Simulation summary

Calculations on gaseous RhFCl⁺ (triplet, cation of: chlorofluororhodium) with PBE0-D3(BJ)//ωB97X-D3(BJ) (remark: the singlet is spin-contaminated, so the true gap is probably about twice this; a ground state's spin is unsure) yield an E_el(S = 0) − E_el(S = 1) of 0.25 eV.